First-principles data

Q: What does B3LYP-D4/C-PCM give for the first transition state in the aqueous cleavage of the Si-N bond of Si(OH)3-NH2 (a cluster model of silicon nitride) by HF2⁻ with NH4⁺ (3 further explicit waters, etchant at 1 mol/L, its parts already together, associative path; at this point: Si-F forms)?
A: The Si-N distance (bond to the leaving group) is 1.859 Å, the magnitude of the imaginary frequency is 164 cm-1, the Si-F distance (forming bond) is 2.375 Å and the angle between the forming bond and the bond to the leaving group is 171 degrees.

Task: estimate the RPBE//rev-vdW-DF2 result for the reaction Ru(acac)(CO)* → Ru(CO)* + acac* on Ru(10-11) (acac: acetylacetonate) (remark: this method puts whole depositions too far uphill).
Answer: reaction energy (each species adsorbed separately) 0.00 eV

Task: estimate the r2SCAN+rVV10 result for CH3F on β-Si3N4(0001) with surface coverages of 6.0 NH2/nm² and 6.0 NH/nm² (molecular adsorbate, areal density 0.67 nm⁻²).
Answer: net Bader charge on the adsorbate -0.03 e and vacuum level shift on adsorption 0.06 eV

Task: estimate the harmonic transition-state theory on rev-vdW-DF2 result for the reaction CoCp(CO)2* → CoCp(CO)* + CO* on Si-terminated CoSi2(111) (remark: this method missed its lab check on barriers).
Answer: log10 of the forward rate constant in s⁻¹ (200 °C) 4.4, log10 of the forward rate constant in s⁻¹ (300 °C) 5.8, log10 of the forward rate constant in s⁻¹ (400 °C) 6.8, log10 of the backward rate constant in s⁻¹ (300 °C, per site at unit coverages) -3.5 and log10 of the reaction probability per collision from the gas (300 °C) -1.5

Q: What does rev-vdW-DF2 give for CH3F surface species on an MoSi2(112) slab (tetragonal, Si-terminated)?
A: The zero-point energy change on adsorption is 0.02 eV, the net Bader charge on the adsorbate is -0.04 e, the work function change on adsorption (one adsorbate per 1.24 nm²) is -0.19 eV and the highest harmonic wavenumber of the adsorbate is 3037 cm-1.

Q: What does rev-vdW-DF2 give for a 4-layer stack of H-MoTe2 in AbA BcB CaC AcA stacking (sites lettered from the bottom, anions in capitals) (remark: not checked against measurements)?
A: The lattice constant (fixed at the lone layer's) is 3.523 Å, the interlayer binding energy (per interface) is 23.22 meV/Å², the electrostatic potential step (vacuum above minus below) is -117.5 mV and the out-of-plane 2D polarization (positive upward) is -1.040 pC/m.

Task: estimate the transition-state theory on ωB97M-V//r2SCAN+rVV10 with a CCSD(T) cluster correction result for the reaction SiHCl(g) + H* → SiH2Cl* (insertion in a surface bond) at a surface Si atom on 4H-SiC(11-20):H (1.07 nm² surface cell) (remark: not checked against measurements).
Answer: log10 of the rate of crossing the barrier in s⁻¹ (from the gas at 1 Torr, per free site, 1100 °C) 2.1, log10 of the rate of crossing the barrier in s⁻¹ (from the gas at 1 Torr, per free site, 1350 °C) 2.1, log10 of the rate of crossing the barrier in s⁻¹ (from the gas at 1 Torr, per free site, 1600 °C) 2.1, log10 of the rate constant of crossing the barrier in s⁻¹ (from the adsorbed state, 1100 °C) 10.8, log10 of the rate constant of crossing the barrier in s⁻¹ (from the adsorbed state, 1350 °C) 11.1 and log10 of the rate constant of crossing the barrier in s⁻¹ (from the adsorbed state, 1600 °C) 11.2

Task: estimate the r2SCAN-D4//ωB97X-D3(BJ) result for TaHCl4 → TaHCl3 + Cl (gas phase) (remark: not checked against measurements).
Answer: bond dissociation energy at 0 K 4.12 eV

Task: estimate the rev-vdW-DF2 result for CF3C(O)CC(O)CFO adsorbed on Cu(111) (remark: this method missed its lab check).
Answer: formation energy (against H2O(g), CH4(g), HF(g) and H2(g)) 9.98 eV

Task: estimate the r2SCAN+rVV10 result for one Mo atom on free-standing monolayer 1H-MoSe2 with a vacancy of one Mo and all its six Se neighbours (where it lands, in a periodic sheet of 74 atoms).
Answer: highest filled level relative to the vacuum (on the atom's side) -5.38 eV and lowest empty level relative to the vacuum (on the atom's side) -4.74 eV

Q: What does transition-state theory on HSE06-D3(BJ)//r2SCAN+rVV10 give for the reaction C2H5S* → C2H4 + S* + H* at a full inhibitor layer of ethanethiol (bound by EtSH + OH* → C2H5S* + H2O; 3.3 per nm²) on amorphous HfO2 with 6.7 OH per nm² (1.19 nm² cell) (remark: r2SCAN+rVV10 missed its lab check on layers' densities and losses; one patch of a glass that a learned potential made; the reference surface relaxed to a lower form; with estimated vibrations)?
A: The log10 of the rate constant of the forward reaction in s⁻¹ (250 °C) is -7.0.

Q: What does HSE06 on r2SCAN geometries give for an O atom (bonded to 1 Ga and 3 Zn; 2.79 Å from the defect) at an O vacancy holding two H (charge +2; as one H on metal and a hydroxyl; the missing O was bonded to 1 Ga and 3 Zn; nearest metals Ga at 1.7 Å, Zn at 2.0 Å, Zn at 2.1 Å, Zn at 2.4 Å and Ga at 3.3 Å) in In-Ga-Zn oxide (amorphous, 1:3:6 metal atomic ratio) (remark: such values missed their lab check; a learned potential made the glass; includes a lasting rearrangement of the glass)?
A: The quadrupole coupling C_Q of ¹⁷O is -2.34 MHz.

Q: What does optB88-vdW//rev-vdW-DF2 give for Ti(C2H4)Br3* decomposition to TiBr3* + C2H4* on an Al-terminated γ-TiAl(110) slab (remark: the same calculation in rev-vdW-DF2 missed its lab check; the top lies below the separated reactants or products)?
A: The activation barrier from the adsorbed reactant is 0.52 eV.

Q: What does r2SCAN+rVV10 give for Hf(OEt)4 adsorbed on bare Co(0001) (molecular adsorbate, areal density 0.68 nm⁻²)?
A: The net Bader charge on the adsorbate is -0.18 e, the work function change on adsorption is -0.99 eV and the magnitude of the adsorbate's Hirshfeld spin moment is 0.13 μB.

Task: estimate the a mean-field microkinetic model on r2SCAN+rVV10//rev-vdW-DF2 (worse than guessing on published processes) result for the thermal ALD recipe for RhAl with Rh(CH2CHCH2)(CO)2 first, Al(N(CH3)2)3 second and H2 third on (110)-oriented, Al/Rh-terminated RhAl (doses: 10 Pa for 2 s then 100 Pa for 10 s then 100 Pa for 10 s, with 5 s purges) (remark: this model missed its lab check; the model has no sink for the precursor's carbon, so any that stays limits growth; self-limited growth).
Answer: net Al growth per cycle (400 °C) 4.5 atoms/nm² and net Rh growth per cycle (400 °C) 5.8 atoms/nm²

Q: What does PBEsol on rescaled r2SCAN geometries give for a freestanding 0.78 nm (111) film of AlRu (space group Pm-3m) (9 atomic planes, Al termination on each side, ordered O adsorption on the top surface at 6.5 atoms nm⁻²) (remark: this method missed its lab check on elements' work functions)?
A: The work function (mean of the top and bottom faces) is 5.17 eV.

Q: What does PBEsol give for tetragonal (P42/nmc) ZrO2 with Ba on 6.25% of the cation sites and compensating vacancies on 3.12% of the O sites (stress-free, one quasi-random Zr30Ba2O62 cell) (remark: the same calculation in r2SCAN+rVV10 missed its lab check; the tetragonal cell is distorted, and is tetragonal only on average)?
A: The energy relative to the polar Pca21 phase is -11.6 meV per formula unit.

Q: What does ωB97M-V without VV10//ωB97X-D3(BJ) give for gaseous GaCl3(NCMe) (name: (acetonitrile)trichlorogallium)?
A: The dipole moment is 9.53 D.

Q: What does HSE06-D3(BJ) on r2SCAN+rVV10 geometries give for a trilayer with MoS2 outer layers and a WS2 middle layer, arranged AbA CaC AcA starting from the lowest layer (stacking listed bottom to top, anions in uppercase, layers strained to a common in-plane lattice constant) (remark: not checked against measurements)?
A: The electrostatic potential step (vacuum above minus below) is 50.4 mV and the out-of-plane 2D polarization (positive upward) is 0.446 pC/m.

Q: What does HSE06 on r2SCAN geometries give for an O atom (bonded to 1 In, 1 Ga and 1 Zn at 1.82 to 2.15 Å) in amorphous InGaZnO4 cooled from the melt at 3 K/ps (quenched, defect-free, sample ID 8) (remark: such values missed their lab check; a learned potential made the glass)?
A: The quadrupole coupling C_Q of ¹⁷O is 5.27 MHz.

Q: What does TASK give for interstitial H near the interface of amorphous Al2O3 on β-Ga2O3(-201) (0.0 Å into the β-Ga2O3 from interface 2, bonded to 1 O at charge +1, bonded to 1 Ga at charge -1) (remark: one site in one model; a metastable level in HSE06; the H stays a proton, with its electrons on the stack's own atoms; its depth differs with its charge; the same calculation in HSE06 missed its lab check)?
A: The transition level above valence band of β-Ga2O3 (0/-1) is 1.88 eV.

Q: What does PBEsol ΔSCF on HSE06 geometries give for a Si atom (bonded to 1 O at 1.63 Å and 3 Si at 2.31 to 2.35 Å; bonded to the added O; 1.1 Å into the Si from the interface) at a Si dangling bond (backed by three Si, a model of the Pb1 centre) with added OH (charge 0; 0.1 Å into the amorphous Si4O5N2 from the interface) in a stack of (001)Si/Si4O5N2 structure (remark: atoms' shifts narrowly missed their lab check; one small model of the interface; the frozen core made Si's shifts 12% too large in test molecules)?
A: The core-level Si 2p binding-energy shift (relative to the mean line inside the Si without the defect) is 0.42 eV, the initial-state part of the Si 2p shift (relative to the mean line inside the Si without the defect) is -0.03 eV and the final-state (screening) part of the Si 2p shift (relative to the mean line inside the Si without the defect) is 0.45 eV.

Q: What does ωB97M-V//ωB97X-D3(BJ) give for the reaction CF3CF2CH3(g) + e⁻ → CH3CF2⁺(g) + CF3⁻(g) + e⁻ (parent molecule: 1,1,1,2,2-pentafluoropropane) (remark: not checked against measurements)?
A: The thermochemical threshold energy at 0 K is 9.94 eV.

Task: estimate the r2SCAN+rVV10 result for a freestanding (101)-oriented ZrO2 thin film 6 cation layers thick, cut from the ferroelectric orthorhombic Pca2_1 phase (P along c, adsorption of 1 OH⁻ on the P+ surface and 1 H⁺ on the P− surface per 37 Å²) (remark: not checked against measurements).
Answer: mean bond length of O bound to 2 cations (at the polarization's negative face) 1.98 Å, mean Bader charge of O bound to 2 cations (at the polarization's negative face) -1.25 e, mean bond length of O bound to 3 cations (at the polarization's negative face) 2.16 Å, mean Bader charge of O bound to 3 cations (at the polarization's negative face) -1.32 e, mean bond length of OH bound to 2 cations (at the polarization's negative face) 2.24 Å and mean Bader charge of OH bound to 2 cations (at the polarization's negative face) -0.72 e